Computed values

| compound | space group | system | method | remark | result |
|---|---|---|---|---|---|
| clean TiN(100) | - | surface N atom (bonded to 5 Ti, and to Ga of the adsorbate; level with the adsorbate-free surface's top heavy atom) beside the adsorbed product of the step GaEt3 → GaEt2* + Et*, adsorbate coverage of 0.86 per nm² | r²SCAN on r²SCAN+rVV10 geometries | the product may have lower forms | atoms-in-molecules (AIM) charge on N in the ground state -1.76 e; Bader charge of N with the core hole (hole charge included) -1.48 e |
| GaN | - | (Ge$_{Ga}$ + In$_{Ga}$) complex, charge +1, atom: N with 1 Ge at 1.86 Å, 2 Ga at 1.97 to 1.98 Å and 1 In at 2.14 Å, 1.9 Å from the defect | DFT (r2SCAN) | - | QTAIM atomic charge of N in the ground state -1.60 e; defect-induced change in the Bader charge on nitrogen 0.01 e |
| clean MgO(100) | - | N atom (in a molecule with no bond to the surface; bonded to H and 2 Si) of intact adsorbed SiMe3(NHSiMe3), adsorbate coverage of 0.71 per nm² | r²SCAN on r²SCAN+rVV10 geometries | - | atoms-in-molecules (AIM) charge on N in the ground state -1.99 e; Bader charge of N with the core hole (hole charge included) -1.56 e; increase in the adsorbate's Bader electron population with the core hole (an overestimate of the charge transfer) 0.08 |
| monoclinic HfO$_{2}$(001) after amination, with bridge-bonded NH$_{2}$ at 3.8 nm⁻² and bridge-bonded OH at 3.8 nm⁻² | - | surface N atom (bonded to 2 H, and to C of the adsorbate; 2.0 Å above the adsorbate-free surface's top heavy atom) beside reacted CO2 (turned into CH2NO2 (with NH2 from the slab, on Hf)), adsorbate coverage of 0.95 per nm² | r²SCAN on r²SCAN+rVV10 geometries | the surface is metastable, as it has a lower form; other products may be lower | atoms-in-molecules (AIM) charge on N in the ground state -1.34 e; Bader charge of N with the core hole (hole charge included) -1.26 e |
| amorphous InGaZnO$_{4}$ surface with OH at an areal density of 6.9 nm⁻² | - | N atom (bonded to H, C and Si) of intact adsorbed SiH2(NHtBu)2, adsorbate coverage of 0.43 per nm² | r²SCAN on r²SCAN+rVV10 geometries | one small patch, and a learned potential made the glass; the surface is metastable, as it has a lower form; a bond of the surface opens | atoms-in-molecules (AIM) charge on N in the ground state -1.56 e; Bader charge of N with the core hole (hole charge included) -1.35 e; increase in the adsorbate's Bader electron population with the core hole (an overestimate of the charge transfer) 0.14 |
| chlorinated α-Al$_{2}$O$_{3}$(0001) surface holding 5.1 bridging OH and 5.1 terminal Cl per nm² | - | N atom (in C4H13N2Si; bonded to 2 C and Si, and to Al of the surface) of the adsorbed product of the step O-H* + SiH(NMe2)3 → O-SiH(NMe2)2* + HNMe2, adsorbate coverage of 0.73 per nm² | r²SCAN on r²SCAN+rVV10 geometries | the product may have lower forms | atoms-in-molecules (AIM) charge on N in the ground state -1.63 e; Bader charge of N with the core hole (hole charge included) -1.40 e; increase in the adsorbate's Bader electron population with the core hole (an overestimate of the charge transfer) 0.18 |
| hydroxylated wurtzite ZnO(0001), with 5.6 bridging OH per nm² | - | N atom (bonded to 2 C and Hf, and to Zn of the surface; one of 2 alike) of intact adsorbed Hf(NMe2)4, coverage 0.92 per nm² | r²SCAN on r²SCAN+rVV10 geometries | the slab has an unscreened polarization field; a bond of the surface opens | atoms-in-molecules (AIM) charge on N in the ground state -1.26 e; Bader charge of N with the core hole (hole charge included) -1.20 e; increase in the adsorbate's Bader electron population with the core hole (an overestimate of the charge transfer) 0.23 |
| beta-Si$_{3}$N$_{4}$ | - | (Ge$_{Si}$ + V$_{N}$) complex, q = +3, N site (3 × Si, 1.73 Å) | DFT (r2SCAN) | - | Bader effective charge of an individual N atom at a distance of 3.7 Å from the defect center -2.32 e; N Bader charge averaged over 2 atoms located 3.8 Å from the center of the defect -2.32 e; Bader effective charge of an individual N atom at a distance of 4.0 Å from the defect center -2.31 e |
| hydroxylated monoclinic ZrO2(-111), with 4.5 bridging OH per nm² | - | N atom (bonded to H, N and C; donating an H bond to O) of intact adsorbed benzotriazole, coverage 0.75 per nm² | r²SCAN on r²SCAN+rVV10 geometries | at best metastable, as a reacted form is lower; a bond of the surface opens | atoms-in-molecules (AIM) charge on N in the ground state -0.85 e; Bader charge of N with the core hole (hole charge included) -0.91 e; increase in the adsorbate's Bader electron population with the core hole (an overestimate of the charge transfer) 0.15 |
| pristine anatase TiO$_{2}$(101) | - | N atom (bonded to N and O) of intact adsorbed N2O, adsorbate coverage of 0.86 per nm² | r²SCAN on r²SCAN+rVV10 geometries | less sure, as electrons probably drifted into a level that the hole pulls down | Bader charge of N with the core hole (hole charge included) -0.33 e; increase in the adsorbate's Bader electron population with the core hole (an overestimate of the charge transfer) 0.32 |
| wurtzite AlN | P63mc | Li on Al's site next to Y on Al's site, charge -2, atom: N with 2 Al at 1.78 Å, 1 Li at 2.03 Å and 1 Y at 2.08 Å, 2.0 Å from the defect | DFT (r2SCAN) | - | QTAIM atomic charge of N in the ground state -2.19 e; defect-induced change in the Bader charge on nitrogen 0.21 e |
| (101) surface of α-cristobalite SiO$_{2}$ with a single-silanol density of 4.9 nm⁻² | - | N atom (in a molecule with no bond to the surface; bonded to H, N and C; accepting an H bond from O) of intact adsorbed tBuNHNH2, adsorbate coverage of 0.61 per nm² | r²SCAN on r²SCAN+rVV10 geometries | - | atoms-in-molecules (AIM) charge on N in the ground state -0.76 e; Bader charge of N with the core hole (hole charge included) -0.85 e; increase in the adsorbate's Bader electron population with the core hole (an overestimate of the charge transfer) 0.11 |
| RuO$_{2}$ | P4$_{2}$/mnm | point defect N$_{i}$, lowest-energy site, kick-out configuration with N on the O site, N coordinated by 1 O, host O displaced from lattice sites | DFT (r2SCAN) | run without spin, though r2SCAN would give the crystal moments | QTAIM atomic charge q(N) -0.24 e; volume of the N atom's Bader basin 8.2 Å^3 |
| bare Rh(111) | - | N atom (bonded to 2 C and Hf, and to Rh of the surface; one of 2 alike) of intact adsorbed HfCp(NMe2)3, coverage 1.01 per nm² | r²SCAN on r²SCAN+rVV10 geometries | partly dissociated, with a bond stretched by over 18% | atoms-in-molecules (AIM) charge on N in the ground state -1.20 e; Bader charge of N with the core hole (hole charge included) -1.18 e; increase in the adsorbate's Bader electron population with the core hole (an overestimate of the charge transfer) 0.71 |
| hydroxylated hexagonal La2O3(0001), with 10.0 OH per nm² | - | N atom (in C6H16N2Zr; bonded to 2 C and Zr; accepting an H bond from O; one of 2 alike) of the adsorbed product of the step O-H* + O-Zr(NEtMe)3* → (O)2Zr(NEtMe)2* + HNEtMe (earlier: Zr(NEtMe)4 binds at O-H and loses NEtMe as HNEtMe), coverage 0.83 per nm² | r²SCAN on r²SCAN+rVV10 geometries | one of several forms of this termination; the surface is metastable, as it has a lower form; the product may have lower forms | atoms-in-molecules (AIM) charge on N in the ground state -1.28 e; difference between the highest and lowest initial-state N 1s shifts of like atoms 0.06 eV |
| h-BN | P63/mmc | Al on B's site next to O on N's site, at the measured lattice, charge -1 | DFT (r2SCAN) | - | N Bader charge averaged over 2 atoms located 3.3 Å from the center of the defect -2.23 e; Bader effective charge of an individual N atom at a distance of 3.4 Å from the defect center -2.22 e; N Bader charge averaged over 2 atoms located 3.6 Å from the center of the defect -2.21 e; B Bader charge averaged over 2 atoms located 4.4 Å from the center of the defect 2.21 e |
| adsorbate-free Pt (111) facet | - | N atom (in NH2; bonded to 2 H, and to 2 Pt of the surface) of the adsorbed product of the step NH3 → NH2* + H* (NH3 dissociates at a bond to H), adsorbate coverage of 0.94 per nm² | r²SCAN on r²SCAN+rVV10 geometries | the program warned about the relaxation's electronic state; the product may have lower forms | atoms-in-molecules (AIM) charge on N in the ground state -1.02 e; Bader charge of N with the core hole (hole charge included) -1.15 e; increase in the adsorbate's Bader electron population with the core hole (an overestimate of the charge transfer) 0.72 |
| adsorbate-free Cu (100) facet | - | N atom (in FN; bonded to F, and to 4 Cu of the surface) of reacted NF3 (split into FN (on Cu) and 2 × F (on Cu)), adsorbate coverage of 0.99 per nm² | r²SCAN on r²SCAN+rVV10 geometries | other products may be lower | atoms-in-molecules (AIM) charge on N in the ground state -0.55 e; Bader charge of N with the core hole (hole charge included) -0.60 e; increase in the adsorbate's Bader electron population with the core hole (an overestimate of the charge transfer) 0.93 |
| adsorbate-free Mo (110) facet | - | N atom (in C2H6NSi; bonded to 2 C and Si) of reacted SiH3(NMe2) (split into C2H6NSi (on Mo) and 3 × H (on Mo)), adsorbate coverage of 0.89 per nm² | r²SCAN on r²SCAN+rVV10 geometries | other products may be lower | atoms-in-molecules (AIM) charge on N in the ground state -1.59 e; Bader charge of N with the core hole (hole charge included) -1.35 e; increase in the adsorbate's Bader electron population with the core hole (an overestimate of the charge transfer) 0.76 |